Computed values

Compound  Space group  Case  Functional  Largest local magnetic moment (spin contribution) [μB]
Ta2FeB2  P4/mbm, #127  -  DFT (PBE)  1.650
KMnH3  Pm-3m  spins alternating (111) planes  DFT (PBE)  4.019